formula  space group  system  theory  remark  result  experiment
tetragonal Cs2SnI4Cl2  No. 139  -  r²SCAN  -  volumetric mass density 4.21 g/cm3; decomposition energy ΔEd (compound minus competing phases) 22 meV per atom; atomisation energy per atom 2.66 eV/atom  -
monoclinic Li5AsO  No. 11  -  an optimally tuned hybrid (PBE-based)  -  tuned short-range Hartree–Fock exchange fraction 33.7 %; spread of the Wannier function used for tuning 3.08 Å²  -
monoclinic IrSiO4  No. 4  -  r²SCAN  -  maximum on-site magnetic moment 0.24 μ_B; saturation magnetisation μ_0M_s 0.00 T; absolute spin polarisation at the Fermi level 0.00 %; energy change from FM to the most stable non-FM ordering -5 meV per magnetic atom  -
orthorhombic HfRu5Cu2  No. 28  -  r²SCAN  the magnetic order is undecided  maximum on-site magnetic moment 0.27 μ_B; saturation magnetisation μ_0M_s 0.01 T; absolute spin polarisation at the Fermi level 2 %; energy change from FM to the most stable non-FM ordering 2 meV per magnetic atom  -
tetragonal V2Fe4BeSi  No. 123  (001) surface plane, non-spin-polarized  r²SCAN  -  E_surf 3.96 J/m2  -
hexagonal GaTaO2  No. 187  -  r²SCAN  -  volume per atom 13.3 Å3/atom  -
cubic NiPd6Te  No. 225  double counting: fixed, bands: pbesol, kelvin: 600  PBEsol+DMFT at 600 K with a fixed double counting  -  magnetic-ion share of the DMFT DOS at the gap edge where that share is smaller (0 if gapless or if a wide band sets the gap) 0.00 %  -
B1 CdS  -  -  AFQMC on cohesion (against r²SCAN)  -  AFQMC correction to the cohesive energy 0.05 eV/atom  -
rhombohedral Ti4Nb2Mn6Ge  No. 166  -  r²SCAN  -  volume per atom 14.8 Å3/atom  -
monoclinic TaNb2Te5  No. 12  -  r²SCAN+rVV10  -  formation energy per atom -0.50 eV/atom  -
orthorhombic FeGa2Al  No. 63  -  r²SCAN  -  volume per atom 14.4 Å3/atom  -
cubic MoMn  No. 227  -  r²SCAN  -  maximum on-site magnetic moment 3.27 μ_B; saturation magnetisation μ_0M_s 0.00 T; absolute spin polarisation at the Fermi level 0.00 %; energy change from FM to the most stable non-FM ordering -247 meV per magnetic atom  -
orthorhombic BeMnF6  No. 44  -  r²SCAN  -  theoretical direct gap Eg^dir 3.01 eV  -
Mg6TcO8  Fm-3m  transition: Néel  HSE06 fit to orders, Monte Carlo  -  Néel temperature from HSE06 energy mapping 4 K  -
orthorhombic Rh2PdSi3  No. 19  -  r²SCAN  -  magnetic moment per atom 0.00 μB/atom  -
monoclinic TaV2C2  No. 12  -  r²SCAN  -  formation energy per atom -0.63 eV/atom  -
Hf6O12(O2)  P-1  -  r²SCAN+rVV10  -  magnetic moment per atom 0.00 μB/atom  -
rhombohedral BiScIrO6  No. 146  (11-20) surface plane  r²SCAN  -  E_surf 0.85 J/m2  -
rhombohedral In3WO6  No. 148  double counting: following, kelvin: 600  r²SCAN+DMFT at 600 K  -  magnetic-ion share of the DMFT DOS at the gap edge where that share is smaller (0 if gapless or if a wide band sets the gap) 0.00 %  -
monoclinic HfW2O6  No. 14  -  r²SCAN  -  formation energy per atom -2.65 eV/atom  -
monoclinic NiScAlS4  No. 13  -  HSE06+D3  -  magnetic moment per atom 0.00 μB/atom  -
hexagonal MoN2  No. 194  -  r²SCAN  -  volumetric mass density 7.27 g/cm3; atomisation energy per atom 5.48 eV/atom  -
Th4CoPd14In  C2/m  (20-1) surface  PBEsol  -  E_surf 1.69 J/m2  -
NdTiTe3  Cmcm  -  r²SCAN+rVV10  4f moments left out  magnetic moment per atom 0.00 μB/atom  -
bcc Fe  Im-3m  (411) surface  r²SCAN  -  vacuum work function 3.82 eV  Fe (Im-3m): work function 4.7 eV (approximate value, photoelectric)
TiRuS3  P21/m  -  r²SCAN+rVV10  -  volumetric mass density 4.93 g/cm3; decomposition energy ΔEd (compound minus competing phases) 19 meV per atom; atomisation energy per atom 5.32 eV/atom  -
YMgCu4  F-43m  (110) surface  r²SCAN  -  E_surf 1.55 J/m2  -
hexagonal CuFeSc2O5  No. 187  -  r²SCANh  -  maximum on-site magnetic moment 3.78 μ_B; saturation magnetisation μ_0M_s 0.00 T; energy change from FM to the most stable non-FM ordering -255 meV per magnetic atom  -
tetragonal Sr3AuPO2  No. 99  -  r²SCAN  -  formation energy per atom -1.93 eV/atom  -
orthorhombic YSn2  No. 63  -  r²SCAN  -  volume per atom 26.4 Å3/atom  -
monoclinic MgW3O8  No. 10  -  r²SCAN+U  -  volumetric mass density 8.57 g/cm3; decomposition energy ΔEd (compound minus competing phases) 14 meV per atom  -
tetragonal NbCo2  No. 139  (110) surface plane  r²SCAN+D3  -  E_surf 2.66 J/m2  -